Task: estimate the r²SCAN+rVV10 result for initially bare GaN(10-10), after replacing 2.0 N per nm² by 3 Br each (0.99 nm² cell).
Answer: mean QTAIM (Bader) atomic charge in the starting surface, surface Ga subsequently bonded to 1 added Br 1.59 e, Q_Bader (mean, after modification) of surface Ga bonded to 1 added Br 1.61 e, mean interatomic distance, prior to modification, along the Ga–N back bonds that stay intact, for surface Ga binding 1 added Br 1.895 Å and average backbond length to N after the modification for surface Ga bound to 1 of the added Br (intact backbonds only) 1.932 Å

Q: What does r²SCAN+rVV10 give for AlN(10-10), with one NH2 on each top Al and one H on each top N, after replacing 2.2 NH2 per nm² by Br (0.93 nm² cell)?
A: The mean QTAIM (Bader) atomic charge in the starting surface, surface Al subsequently bonded to 1 added Br is 2.51 e, the Q_Bader (mean, after modification) of surface Al bonded to 1 added Br is 2.48 e, the mean interatomic distance, prior to modification, along the Al–N back bonds that stay intact, for surface Al binding 1 added Br is 1.898 Å and the average backbond length to N after the modification for surface Al bound to 1 of the added Br (intact backbonds only) is 1.874 Å.

Task: estimate the r²SCAN+rVV10 result for Si0.5Ge0.5(100)-(2×1), with one H on each dimer atom, after adsorbing 3.3 HCl per nm² (1.23 nm² cell) (remark: a rebuilt layer, which a real surface needn't reach; one random arrangement of the alloy).
Answer: mean QTAIM (Bader) atomic charge in the starting surface, surface Si subsequently bonded to 1 added H 0.46 e, Q_Bader (mean, after modification) of surface Si bonded to 1 added H 1.15 e, ⟨d⟩ before modification (intact back bonds to Ge and Si, surface Si receiving 1 added H) 2.383 Å and mean bond length of the unbroken Si–Ge and Si–Si backbonds after surface modification (surface Si bound to 1 of the added H atoms) 2.361 Å

Task: estimate the r²SCAN+rVV10 result for initially bare MgO(100), after replacing 5.7 O per nm² by 2 Cl each (cell area 1.41 nm²) (remark: a rebuilt layer, which a real surface needn't reach).
Answer: mean Bader charge before the modification, lifted surface Mg bonded to 5 Cl of the added atoms 1.74 e, mean Bader charge after the modification, lifted surface Mg bonded to 5 Cl of the added atoms 1.75 e, ⟨d(Mg–O)⟩ before modification (unbroken back bonds, lifted surface Mg bound to 5 added Cl) 2.098 Å and mean bond length after surface treatment for the retained back bonds to oxygen of a lifted surface magnesium atom binding 5 added Cl 2.142 Å

Q: What does r²SCAN+rVV10 give for initially bare ZrN(100), after replacing 4.8 N per nm² by 3 Cl each (cell area 0.84 nm²) (remark: a rebuilt layer, which a real surface needn't reach)?
A: The mean Bader charge before the modification, lifted surface Zr bonded to 4 Cl of the added atoms is 1.99 e, the mean Bader charge after the modification, lifted surface Zr bonded to 4 Cl of the added atoms is 2.17 e, the ⟨d(Zr–N)⟩ before modification (unbroken back bonds, lifted surface Zr bound to 4 added Cl) is 2.293 Å and the mean bond length after surface treatment for the retained back bonds to nitrogen of a lifted surface zirconium atom binding 4 added Cl is 2.161 Å.

Q: What does r²SCAN+rVV10 give for initially bare Rh(100), after adsorbing 7.0 Br per nm² (1.15 nm² cell) (remark: its electronic state is in doubt; r2SCAN+rVV10's magnetism here may be an artefact)?
A: The mean QTAIM (Bader) atomic charge in the starting surface, surface Rh subsequently bonded to 2 added Br is -0.04 e, the Q_Bader (mean, after modification) of surface Rh bonded to 2 added Br is 0.12 e, the mean Rh–Rh back-bond length before modification, for back bonds that stay intact, surface Rh bonded to 2 of the added Br is 2.650 Å and the dbb(Rh–Rh), mean over intact back bonds, after modification, surface Rh bonded to 2 added Br is 2.666 Å.

Q: What does r²SCAN+rVV10 give for SrO-terminated tetragonal SrTiO3(001), initially bare, with 5.0 O per nm² each replaced by 2 Br (cell area 1.21 nm²) (remark: a rebuilt layer, which a real surface needn't reach)?
A: The mean QTAIM (Bader) atomic charge in the starting surface, surface Sr subsequently bonded to 4 added Br is 1.61 e, the Q_Bader (mean, after modification) of surface Sr bonded to 4 added Br is 1.58 e, the mean interatomic distance, prior to modification, along the Sr–O back bonds that stay intact, for surface Sr binding 4 added Br is 2.649 Å and the average backbond length to O after the modification for surface Sr bound to 4 of the added Br (intact backbonds only) is 2.621 Å.

Task: estimate the r²SCAN+rVV10 result for Ag(100) + 18.1 O/nm² (adsorbed on the bare surface) (cell area 1.33 nm²) (remark: a rebuilt layer, which a real surface needn't reach; the slab may be too thin).
Answer: mean QTAIM (Bader) atomic charge in the starting surface, surface Ag subsequently bonded to 2 added O 0.01 e, Q_Bader (mean, after modification) of surface Ag bonded to 2 added O 0.46 e, mean Ag–Ag back-bond length before modification, for back bonds that stay intact, surface Ag bonded to 2 of the added O 2.880 Å and dbb(Ag–Ag), mean over intact back bonds, after modification, surface Ag bonded to 2 added O 3.110 Å

Task: estimate the r²SCAN+rVV10 result for α-cristobalite SiO2(101), reconstructed and bearing NH2, with 3.7 HCl nm⁻² adsorbed (cell area 1.63 nm²) (remark: the surface is metastable, as it has a lower form).
Answer: mean Bader charge before the modification, lifted surface N bonded to 2 H of the added atoms -1.61 e and mean Bader charge after the modification, lifted surface N bonded to 2 H of the added atoms -1.11 e

Task: estimate the r²SCAN+rVV10 result for initially bare CoSi2(111), ending in a Si-Co-Si trilayer, after adsorbing 16.4 Br per nm² (1.10 nm² cell) (remark: a rebuilt layer, which a real surface needn't reach; r2SCAN+rVV10's magnetism here may be an artefact).
Answer: mean Bader charge before the modification, lifted surface Si bonded to 2 Br of the added atoms 0.41 e and mean Bader charge after the modification, lifted surface Si bonded to 2 Br of the added atoms 1.13 e

Q: What does r²SCAN+rVV10 give for a rearranged form of fluorinated monoclinic HfO2(-111), with F, after adsorbing 3.1 HF per nm² (1.31 nm² cell) (remark: a rebuilt layer, which a real surface needn't reach)?
A: The mean Bader charge before the modification, lifted surface O bonded to 2 H of the added atoms is -1.31 e, the mean Bader charge after the modification, lifted surface O bonded to 2 H of the added atoms is -1.25 e, the ⟨d(O–Hf)⟩ before modification (unbroken back bonds, lifted surface O bound to 2 added H) is 2.013 Å and the mean bond length after surface treatment for the retained back bonds to hafnium of a lifted surface oxygen atom binding 2 added H is 2.203 Å.

Task: estimate the r²SCAN+rVV10 result for α-MoO3(010) (initially bare) at a coverage of 7.0 HBr/nm² (cell area 1.29 nm²) (remark: a rebuilt layer, which a real surface needn't reach; the slab may be too thin).
Answer: mean Bader charge before the modification, lifted surface Mo bonded to 3 Br of the added atoms 2.80 e, mean Bader charge after the modification, lifted surface Mo bonded to 3 Br of the added atoms 2.39 e, ⟨d(Mo–O)⟩ before modification (unbroken back bonds, lifted surface Mo bound to 3 added Br) 2.180 Å and mean bond length after surface treatment for the retained back bonds to oxygen of a lifted surface molybdenum atom binding 3 added Br 1.708 Å

Task: estimate the r²SCAN+rVV10 result for a structurally rearranged, initially clean (001) face of monoclinic ZrO2 that has adsorbed 8.4 HF molecules per square nanometer (cell area 1.07 nm²) (remark: a rebuilt layer, which a real surface needn't reach).
Answer: mean QTAIM (Bader) atomic charge in the starting surface, surface O subsequently bonded to 1 added H -1.24 e, Q_Bader (mean, after modification) of surface O bonded to 1 added H -1.27 e, mean interatomic distance, prior to modification, along the O–Zr back bonds that stay intact, for surface O binding 1 added H 1.968 Å and average backbond length to Zr after the modification for surface O bound to 1 of the added H (intact backbonds only) 2.108 Å

Task: estimate the r²SCAN+rVV10 result for fluorinated anatase TiO2(101), with 5.2 terminal F and 5.2 bridging F per nm², after adsorbing 5.2 HF per nm² (cell area 1.16 nm²) (remark: a rebuilt layer, which a real surface needn't reach).
Answer: mean Bader charge before the modification, lifted surface Ti bonded to 1 F of the added atoms 2.38 e, mean Bader charge after the modification, lifted surface Ti bonded to 1 F of the added atoms 2.43 e, mean length of the intact back bonds to F, O before the modification (lifted surface Ti bonded to 1 F of the added atoms) 1.948 Å and mean length of the intact back bonds to F, O after the modification (lifted surface Ti bonded to 1 F of the added atoms) 2.001 Å

Q: What does r²SCAN+rVV10 give for diamond(111), with one H on each top C atom, after adsorbing 1.1 HF per nm² (cell area 0.88 nm²) (remark: a rebuilt layer, which a real surface needn't reach; this coverage is unstable against its neighbours, or a lower structure was missed)?
A: The mean QTAIM (Bader) atomic charge in the starting surface, surface C subsequently bonded to 1 added F is 0.02 e, the Q_Bader (mean, after modification) of surface C bonded to 1 added F is 0.43 e, the mean C–C back-bond length before modification, for back bonds that stay intact, surface C bonded to 1 of the added F is 1.532 Å and the dbb(C–C), mean over intact back bonds, after modification, surface C bonded to 1 added F is 1.581 Å.

Task: estimate the r²SCAN+rVV10 result for C54-TiSi2(001), restructured from the clean surface, after adsorbing 5.1 S per nm² (cell area 1.57 nm²) (remark: a rebuilt layer, which a real surface needn't reach).
Answer: mean QTAIM (Bader) atomic charge in the starting surface, surface Ti subsequently bonded to 2 added S 1.25 e, Q_Bader (mean, after modification) of surface Ti bonded to 2 added S 1.29 e, ⟨d⟩ before modification (intact back bonds to Si and Ti, surface Ti receiving 2 added S) 2.633 Å and mean bond length of the unbroken Ti–Si and Ti–Ti backbonds after surface modification (surface Ti bound to 2 of the added S atoms) 2.662 Å